compound	theory	result
surface reaction C5H5* + O* → cyclo[CCHCHCHCH]* + OH* over Ru(10-11)	rev-vdW-DF2	transition-state C–H bond length for the bond being broken 1.45 angstrom; H–O distance in the transition state, forming bond 1.19 angstrom; TS imaginary mode frequency with a frozen slab (absolute value) 1297 cm⁻¹; Q_ads^TS (Bader, net) -1.14 e; E_ZPE(TS) − E_ZPE(IS) -0.10 eV
CH3CH2CHCH2(a) → CH3CHCHCH2(a) + H(a) on the Rh(111) facet	rev-vdW-DF2	transition-state C–H bond length for the bond being broken 1.36 angstrom; TS imaginary mode frequency with a frozen slab (absolute value) 369 cm⁻¹; Q_ads^TS (Bader, net) -0.01 e; E_ZPE(TS) − E_ZPE(IS) -0.08 eV